Task: estimate the DFT (r2SCAN) result for the (001) surface plane of Sn2Cu5S7 (C2) (S termination above Cu).
Answer: work function 6.02 eV